Simulation summary

[PBEsol ΔSCF on r2SCAN+rVV10 geometries] bare GaAs(110), surface As atom (bonded to 3 Ga, and to Si of the adsorbate; 0.4 Å below the adsorbate-free surface's top heavy atom) beside reacted SiHCl3 (split into Cl2HSi (on As) and Cl (on Ga)), coverage 0.74 per nm² (remark: its lab check passed, but had no case like this; its calibration, in a metal, may not carry over; other products may be lower): As 3d5/2 binding energy (referenced to the vacuum level of the adsorbate-free surface, calibrated to one measured line) = 46.22 eV
[HSE06 ΔSCF on r2SCAN+rVV10 geometries] pristine In0.5Ga0.5As(110), surface As atom (bonded to Ga and 2 In, and to Si of the adsorbate; 0.4 Å below the adsorbate-free surface's top heavy atom) beside reacted SiH2I2 (split into H2ISi (on As) and I (on In)), θ = 0.69 nm⁻² (remark: its lab check passed, but had no case like this; the alloy is an ordered stand-in; its calibration, in a metal, may not carry over; other products may be lower): As 3d5/2 binding energy (referenced to the vacuum level of the adsorbate-free surface, calibrated to one measured line) = 46.07 eV
[HSE06 ΔSCF on r2SCAN+rVV10 geometries] pristine InAs(110), surface As atom (bonded to 3 In, and to Zn of the adsorbate; 0.3 Å below the adsorbate-free surface's top heavy atom) beside the adsorbed product of the step ZnEt2 → ZnEt* + Et*, θ = 0.64 nm⁻² (remark: its lab check passed, but had no case like this; its calibration, in a metal, may not carry over; the product may have lower forms): As 3d5/2 binding energy (referenced to the vacuum level of the adsorbate-free surface, calibrated to one measured line) = 45.51 eV